Ge_Si in HfRu2Si2 (No. 139) (substituted fraction x = 1/10) was studied in DFT (r2SCAN), where its average DOS within approximately ±0.4 eV of the Fermi level equals 0.359 states/eV per atom.

Within DFT (r2SCAN), Ir_Rh (next to 12 Rh) in TaRh7 (No. 225) (substituted fraction x = 1/28) is found to have an average DOS within approximately ±0.4 eV of the Fermi level of 0.977 states/eV per atom.